Calculated properties

* Tl2HgSnSe4 (space group No. 121): DFT (r2SCAN) heat of formation -0.44 eV atom⁻¹
* BeSiAsP (space group No. 9): DFT (r2SCAN) heat of formation -0.37 eV atom⁻¹